Calculations on C18H12BrN5O (P-1) with DFT (r2SCAN) yield a r2SCAN gap without the coupling of 3.36 eV.
With DFT (r2SCAN), we obtain for rhombohedral Ac6MoO12 (R-3) a r2SCAN gap without the coupling of 2.65 eV.